DFT results

| Compound | Symmetry | Functional | Remark | Formation energy [eV/atom] | lab value |
|---|---|---|---|---|---|
| Ni5PdSn2 | I4/mmm | PBEsol | - | -0.26 | - |
| Mg2Ni3As | R-3m | HSE06 | - | -0.43 | - |
| Cl6LuRb3 | R-3 | WC | - | -2.32 | - |
| MoNiPt2 | P4/mmm | PBEsol | - | -0.25 | - |
| zinc molybdate | I4_1/a | optB86b-vdW | doubtful: it includes the strain energy of another functional's geometry | -1.91 | ZnMoO4 (P-1): formation enthalpy = -1139.7 kJ/mol, or -1.9687 eV/atom |
| AlCa2Pd3 | R-3m | PBEsol | - | -0.80 | - |
| SrLiZn2Ga | Imm2 | r²SCAN | - | -0.22 | - |
| LaNiP2Pd | I-4m2 | r²SCAN | - | -1.02 | - |
| CdMnTe2 | Pmm2 | MACE-MPA-0 (machine-learned potential) | not the ground state | -0.32 | - |
| Ga4AsSb3 | Amm2 | r²SCAN | - | -0.26 | - |
| Cs3Li3P2 | R-3m | r²SCAN+D3(BJ)-ATM | - | -0.57 | - |
| Si2TiV | Immm | r²SCAN | - | -0.42 | - |
| NbVMoO8 | Cm | PBEsol | - | -2.30 | - |
| O3S3ScSr2W | Cm | HSE06 | - | -2.19 | - |
| AgLaSe3Sr | Cmcm | LDA | - | -1.57 | - |
| Cu3MoTi4 | P4/mmm | PBEsol | - | -0.09 | - |
| C2Sc3 | P-3m1 | HSE06 | - | -0.61 | - |
| IF | P21/c | vdW-DF-cx | doubtful: it includes the strain energy of another functional's geometry | -1.11 | - |
| AuLaMgPt | R3m | r²SCAN | - | -0.94 | - |
| BaCaCdTe3 | Cmcm | r²SCAN+D3(BJ) | doubtful: it includes the strain energy of another functional's geometry | -1.51 | - |
| TiNiAl2 | P4/mmm | PBEsol | - | -0.56 | - |
| KO2Sb | C2/c | PBEsol | - | -1.55 | - |
| ScRh2PtB | P4/mmm | r²SCAN | - | -0.86 | - |
| AgK3O2Rb2Te | Pmm2 | r²SCAN+D4 | doubtful: it includes the strain energy of another functional's geometry | -1.12 | - |